Formula	Symmetry	System	Functional	a [angstrom]	Cell parameter along the b axis [angstrom]	Unit-cell edge length c [angstrom]	Crystallographic density Dx [g/cm³]	Mean distance to the closest neighbouring atom [angstrom]	Shortest N–neighbor distance in the first coordination shell [angstrom]
W3Mo2N5	Cm	-1% biaxial strain in the (001) plane	r2SCAN	12.38	2.836	5.797	13.37	2.157	2.131